Simulation summary

Within r2SCAN+rVV10 with HSE06 band edges, the SnS2(0001)/ε-GaSe(0001) interface is found to have a valence band offset of SnS2 with respect to GaSe of -1.71 eV and a conduction band offset of SnS2 with respect to GaSe of -1.21 eV. Within r2SCAN+rVV10 with HSE06 band edges, the GaAs(111)A/SnSe(100) (Pnma) interface, lattice match 2 is found to have a valence band offset of GaAs with respect to SnSe of 0.152 eV and a conduction band offset of GaAs with respect to SnSe of 0.475 eV. the KCl(100)/Cs2HgO2(001) interface was studied in r2SCAN+rVV10 with HSE06 band edges, where its valence band offset of KCl with respect to Cs2HgO2 equals -1.78 eV and its conduction band offset of KCl with respect to Cs2HgO2 equals 1.40 eV. P42/nmc ZrO2(100) on F-43m ZnS(100) was studied in r2SCAN+rVV10 with HSE06 band edges, where its valence band offset of ZrO2 with respect to ZnS equals -2.24 eV and its conduction band offset of ZrO2 with respect to ZnS equals 0.0468 eV. Within r2SCAN+rVV10 with HSE06 band edges, the PbSe(100)/BeS(100) interface is found to have a valence band offset of PbSe with respect to BeS of 1.57 eV and a conduction band offset of PbSe with respect to BeS of -2.20 eV. Within r2SCAN+rVV10 with HSE06 band edges, the cubic CdS(110)/Li2S(110) interface is found to have a valence band offset of CdS with respect to Li2S of 0.424 eV and a conduction band offset of CdS with respect to Li2S of -1.79 eV. the BiOF(001)/InGaN2(010) [wurtzite (10-10)] interface was studied in r2SCAN+rVV10 with HSE06 band edges, where its valence band offset of BiOF with respect to InGaN2 equals -1.99 eV and its conduction band offset of BiOF with respect to InGaN2 equals 0.620 eV. the Na2O(111)/CaMg2N2(0001) interface was studied in r2SCAN+rVV10 with HSE06 band edges, where its valence band offset of Na2O with respect to CaMg2N2 equals -2.64 eV and its conduction band offset of Na2O with respect to CaMg2N2 equals -2.36 eV. Fm-3m CaS(100) on R-3m NaInSe2(10-14) was studied in r2SCAN+rVV10 with HSE06 band edges, where its valence band offset of CaS with respect to NaInSe2 equals -0.748 eV and its conduction band offset of CaS with respect to NaInSe2 equals 0.866 eV. Within r2SCAN+rVV10 with HSE06 band edges, Fm-3m NaF(100) on Immm Rb2PtS2(001) is found to have a valence band offset of NaF with respect to Rb2PtS2 of -5.57 eV and a conduction band offset of NaF with respect to Rb2PtS2 of 0.859 eV. Within r2SCAN+rVV10 with HSE06 band edges, F-43m InAs(110) on Fm-3m RbH(110), fit 3 is found to have a valence band offset of InAs with respect to RbH of 2.14 eV and a conduction band offset of InAs with respect to RbH of -1.47 eV. Within r2SCAN+rVV10 with HSE06 band edges, the CaS(100)/AlGaAs2(001) [zincblende (100)] interface is found to have a valence band offset of CaS with respect to AlGaAs2 of -1.71 eV and a conduction band offset of CaS with respect to AlGaAs2 of -0.0609 eV. Within r2SCAN+rVV10 with HSE06 band edges, F-43m GaSb(110) on I-42d AgGaS2(101) is found to have a valence band offset of GaSb with respect to AgGaS2 of 1.40 eV and a conduction band offset of GaSb with respect to AgGaS2 of -0.256 eV. Within r2SCAN+rVV10 with HSE06 band edges, the SiO2(001) (P41212)/ScTaO4(010) interface is found to have a valence band offset of SiO2 with respect to ScTaO4 of -0.480 eV and a conduction band offset of SiO2 with respect to ScTaO4 of 1.28 eV. Within r2SCAN+rVV10 with HSE06 band edges, the KF(100)/AgInSe2(101) interface is found to have a valence band offset of KF with respect to AgInSe2 of -2.96 eV and a conduction band offset of KF with respect to AgInSe2 of 4.56 eV. the NaBr(100)/Bi2Se3(0001) interface was studied in r2SCAN+rVV10 with HSE06 band edges, where its valence band offset of NaBr with respect to Bi2Se3 equals -1.04 eV and its conduction band offset of NaBr with respect to Bi2Se3 equals 4.08 eV. Within r2SCAN+rVV10 with HSE06 band edges, F-43m ZnS(110) on Pcca BiGaO3(001), fit 2 is found to have a valence band offset of ZnS with respect to BiGaO3 of 0.799 eV and a conduction band offset of ZnS with respect to BiGaO3 of 1.26 eV. Ia-3 Lu2O3(100) on 4H SiC(11-20) was studied in r2SCAN+rVV10 with HSE06 band edges, where its valence band offset of Lu2O3 with respect to SiC equals -1.75 eV and its conduction band offset of Lu2O3 with respect to SiC equals 0.823 eV. P4/nmm LaOCl(001) on C2/m Ga2O3(100) was studied in r2SCAN+rVV10 with HSE06 band edges, where its valence band offset of LaOCl with respect to Ga2O3 equals -0.261 eV and its conduction band offset of LaOCl with respect to Ga2O3 equals 1.17 eV. the AlP(110)/HfO2(010) (Pbca) interface was studied in r2SCAN+rVV10 with HSE06 band edges, where its valence band offset of AlP with respect to HfO2 equals 3.33 eV and its conduction band offset of AlP with respect to HfO2 equals -0.412 eV. Within r2SCAN+rVV10 with HSE06 band edges, the Na2S(111)/AgGaS2(110) interface is found to have a valence band offset of Na2S with respect to AgGaS2 of -0.554 eV and a conduction band offset of Na2S with respect to AgGaS2 of 0.761 eV. 4H SiC(11-20) on Cm AlGa3N4(010) [wurtzite (11-20)] was studied in r2SCAN+rVV10 with HSE06 band edges, where its valence band offset of SiC with respect to AlGa3N4 equals 1.13 eV and its conduction band offset of SiC with respect to AlGa3N4 equals 0.541 eV. the NaCl(100)/SrO2(001) interface was studied in r2SCAN+rVV10 with HSE06 band edges, where its valence band offset of NaCl with respect to SrO2 equals -1.25 eV and its conduction band offset of NaCl with respect to SrO2 equals 0.736 eV. Within r2SCAN+rVV10 with HSE06 band edges, Fm-3m NaF(100) on Pnnm CaBr2(100), fit 3 is found to have a valence band offset of NaF with respect to CaBr2 of -0.508 eV and a conduction band offset of NaF with respect to CaBr2 of 2.44 eV. the Ba4Ta2O9(0001)/SnS2(0001) interface was studied in r2SCAN+rVV10 with HSE06 band edges, where its valence band offset of Ba4Ta2O9 with respect to SnS2 equals 1.05 eV and its conduction band offset of Ba4Ta2O9 with respect to SnS2 equals 4.37 eV. the LiCl(100)/AgAlS2(103) interface was studied in r2SCAN+rVV10 with HSE06 band edges, where its valence band offset of LiCl with respect to AgAlS2 equals -1.88 eV and its conduction band offset of LiCl with respect to AgAlS2 equals 2.82 eV. the CaI2(0001)/Sr2PdO3(001) interface was studied in r2SCAN+rVV10 with HSE06 band edges, where its valence band offset of CaI2 with respect to Sr2PdO3 equals -2.94 eV and its conduction band offset of CaI2 with respect to Sr2PdO3 equals -0.693 eV. P63/mmc K3Sb(0001) on Fm-3m RbH(100) was studied in r2SCAN+rVV10 with HSE06 band edges, where its valence band offset of K3Sb with respect to RbH equals 2.10 eV and its conduction band offset of K3Sb with respect to RbH equals -0.938 eV. the KCl(100)/CoF2(100) interface, lattice match 2 was studied in r2SCAN+rVV10 with HSE06 band edges, where its valence band offset of KCl with respect to CoF2 equals -0.506 eV and its conduction band offset of KCl with respect to CoF2 equals 1.12 eV. Cmc21 BaMgF4(010) on R-3m Ba3Nb2O8(01-12) was studied in r2SCAN+rVV10 with HSE06 band edges, where its valence band offset of BaMgF4 with respect to Ba3Nb2O8 equals -2.86 eV and its conduction band offset of BaMgF4 with respect to Ba3Nb2O8 equals 0.413 eV. Within r2SCAN+rVV10 with HSE06 band edges, F-43m CdSe(110) on I4/mmm Bi2O2Se(103) is found to have a valence band offset of CdSe with respect to Bi2O2Se of 0.0443 eV and a conduction band offset of CdSe with respect to Bi2O2Se of 0.486 eV. Within r2SCAN+rVV10 with HSE06 band edges, the ZnSe(110)/ZnGa2O4(100) interface, lattice match 3 is found to have a valence band offset of ZnSe with respect to ZnGa2O4 of 1.40 eV and a conduction band offset of ZnSe with respect to ZnGa2O4 of -0.675 eV.